DFT results

mTASK run on ScAg₂Zn intermetallic (Cmcm), (001) surface, 9.2 Å thick film finished: mean density of states in a window of roughly ±0.2 eV centred on E_F = 0.598 states/eV per atom
r²SCAN+SOC run on BaRhPtIn₂ intermetallic (P4/nmm), neutral Rh vacancy (V_{Rh}), 30-atom host supercell finished: mean density of states in a window of roughly ±0.4 eV centred on E_F = 0.503 states/eV per atom
PBEsol run on MnFe5Pd2 (Pmmm), neutral Pd vacancy, 32-atom cell finished: average outward movement of the atoms coordinating the defect site = -0.072 Å, largest atomic shift in the host crystal = 0.178 Å
HSE06 run on ordered Ga₃.₅Al₀.₅N₃P (Cm), Si substituting for P (Si_{P}) (next to 1 Al and 3 Ga), on 1 of 4 sublattice sites finished: theoretical highest occupied to lowest unoccupied eigenvalue gap = 0.000 eV
r²SCAN+SOC run on Sc₃Rh₂In₃ intermetallic (P6̄2m) finished: average volume per atom = 20 A^3/atom
r²SCAN+rVV10 run on Y3Sc2AlN6 (C2/m) finished: hole effective mass (harmonic mean over directions) = 0.406 m₀
r²SCAN+rVV10 run on Ge₂ZrSnS₂Se₆ (P1) finished: average volume per atom = 25 A^3/atom
r²SCAN run on Cs2BaI4 (C2/m) finished: hole effective mass (harmonic mean over directions) = 1.011 m₀
r²SCAN+D3(BJ) run on FrNa₂AsS₄ (I4̄2m), (100) surface, 3.6 Å thick film finished: theoretical band gap E_g = 2.6 eV
r²SCAN run on SnPt₂S₂Se₄ (C2/m), two-dimensional (2D) nanosheet, 1 ML finished: electron affinity χ = 4.5 eV
r²SCAN+rVV10 run on SrCaAuN (P21/m), Pb substituting for Ca, 1 in 8 (remark: doubtful: the moment doesn't fit the electron count, so bands are partly filled on this k-mesh) finished: net magnetic moment of the simulation cell (spin only) = 0.911 Bohr magnetons, largest local spin magnetic moment μ_spin = 0.323 Bohr magnetons
N12 run on Mg₂NbIr intermetallic (F4̄3m), (110) surface, 9.0 Å thick film (remark: doubtful: it includes the strain energy of another functional's geometry) finished: E_surf = 2.0 J/m²